The neutral silicon vacancy (VSi) (site 2 of 7) in monoclinic Sn4GeSi7 (Cm) (36-atom supercell, referenced to the pure elements) was studied in HSE06 (remark: doubtful: it includes the strain energy of another functional's geometry), where its formation energy E_f equals 1.59 eV.

Within r²SCAN+D3(BJ)-ATM, the neutral aluminum vacancy (VAl) in rhombohedral Ti3Nb2Al2C3 (R-3m) (40-atom supercell, referenced to the pure elements) is found to have a formation energy E_f of 3.49 eV.

Within r²SCAN+rVV10, the neutral selenium vacancy (VSe) (next to 2 Cd, 2 Pb and 2 Sn) in triclinic Pb3CdSn2Se6 (P1) (24-atom supercell, referenced to the pure elements) is found to have a formation energy E_f of 2.39 eV.

A neutral Hg-on-Cs antisite in Cs2SnHgBr6 (R-3) (30-atom cell, from the pure elements) was studied in MACE-MPA-0 (machine-learned potential) (remark: doubtful), where its formation energy E_f equals 3.81 eV.

Within HSE06+D3(BJ), the neutral sulfur vacancy (VS) (site 7 of 7) in monoclinic TiMo3S7Se (Pm) (24-atom supercell, referenced to the pure elements) (remark: doubtful: it includes the strain energy of another functional's geometry) is found to have a formation energy E_f of 4.01 eV.

The neutral hafnium vacancy (Vac_Hf) (next to 3 Hf, 1 Mo and 12 V) in monoclinic Hf3V8Mo (Cm) (36-atom supercell, referenced to the pure elements) was studied in HSE06 (remark: doubtful: it includes the strain energy of another functional's geometry), where its formation energy E_f equals 3.40 eV.

Neutral antisite tantalum on the niobium sublattice (TaNb) (site 3 of 3) in triclinic Ta8Nb5 (P-1) (Ta-rich case, periodic cell with 26 atoms) was studied in HSE06 (remark: doubtful: it includes the strain energy of another functional's geometry), where its formation energy E_f equals 0.01 eV.

The neutral iodine vacancy (VI) (site 1 of 2) in rhombohedral Sr2TlInI6 (R3) (30-atom supercell, referenced to the pure elements) was studied in PBEsol, where its formation energy E_f equals 3.35 eV.

Within PBEsol, the neutral zinc vacancy (VZn) (next to 4 Se) in orthorhombic ordered Cd0.25Zn0.75Se0.5Te0.5 (Pmm2) (32-atom supercell, referenced to the pure elements) is found to have a formation energy E_f of 2.69 eV.

The neutral tin vacancy (VSn) in hexagonal CaYPt4Sn2 (P-6m2) (32-atom supercell, referenced to the pure elements) was studied in mBEEF (remark: doubtful: it includes the strain energy of another functional's geometry), where its formation energy E_f equals 2.98 eV.

The neutral sulfur vacancy (VS) in tetragonal Cs2Lu2Bi2S (I4/mmm) (35-atom supercell, referenced to the pure elements) was studied in r²SCAN, where its formation energy E_f equals 4.74 eV.

Within optB88-vdW, the neutral sulfur vacancy (VS) (6-fold site) in monoclinic NaCdSbS3 (C2/c) (24-atom supercell, referenced to the pure elements) (remark: doubtful: it includes the strain energy of another functional's geometry) is found to have a formation energy E_f of 2.25 eV.

A neutral Mg-on-Pt antisite (site 1 of 4) in Mg2ZrPt9 (P4/mmm) (24-atom cell, from the pure elements) was studied in OFR2 (remark: doubtful: it includes the strain energy of another functional's geometry), where its formation energy E_f equals 0.45 eV.

Neutral antisite cadmium on the tin sublattice (CdSn) in rhombohedral Cd3Sn3WO12 (R3) (38-atom supercell, referenced to the pure elements) was studied in BEEF-vdW (remark: doubtful: it includes the strain energy of another functional's geometry), where its formation energy E_f equals 4.64 eV.

A neutral O vacancy (next to 1 Sb) in Ba4NiSbO8 (Cmmm) (28-atom cell, from the pure elements) was studied in SOGGA11 (remark: doubtful: it includes the strain energy of another functional's geometry), where its formation energy E_f equals 2.77 eV.

The neutral platinum self-interstitial (Pt_i) in hexagonal MgPt2Ga (P63/mmc) (32-atom supercell, referenced to the pure elements) was studied in r²SCAN, where its formation energy E_f equals -0.89 eV.

The neutral lanthanum vacancy (VLa) in rhombohedral NaLaSe2 (R-3m) (52-atom supercell, referenced to the pure elements) was studied in MACE-MPA-0 (machine-learned potential), where its formation energy E_f equals 5.95 eV.

Within HSE06, the neutral selenium vacancy (VSe) (next to 3 Ba and 3 La) in trigonal BaLa2Se3 (P-3m1) (24-atom supercell, referenced to the pure elements) (remark: doubtful: it includes the strain energy of another functional's geometry) is found to have a formation energy E_f of 4.82 eV.

Within PBEsol, a neutral Mn vacancy in Hf5MnSb2 (C2/c) (32-atom cell, from the pure elements) is found to have a formation energy E_f of 2.71 eV.

Within WC, neutral antisite indium on the antimony sublattice (InSb) (site 2 of 5) in trigonal In3Al3PSb5 (P3m1) (36-atom supercell, referenced to the pure elements) (remark: doubtful) is found to have a formation energy E_f of 1.85 eV.

The neutral germanium vacancy (VGe) (site 4 of 5) in monoclinic ordered Sn0.4Si0.1Ge0.5 (Cm) (30-atom supercell, referenced to the pure elements) was studied in PBEsol, where its formation energy E_f equals 1.03 eV.

Within r²SCAN, the neutral scandium vacancy (VSc) (6-fold site) in rhombohedral Sc8ZrN6 (R-3) (30-atom supercell, referenced to the pure elements) is found to have a formation energy E_f of 4.14 eV.

Within HSE06, neutral oxygen at an interstitial site (O_i) in monoclinic AgS2 (P2/c) (S-rich case, periodic cell with 24 atoms) (remark: doubtful: it includes the strain energy of another functional's geometry) is found to have a formation energy E_f of -0.71 eV.

Within r²SCAN, neutral antisite molybdenum on the niobium sublattice (MoNb) in tetragonal NbWMo2 (P4/mmm) (32-atom supercell, referenced to the pure elements) is found to have a formation energy E_f of 0.28 eV.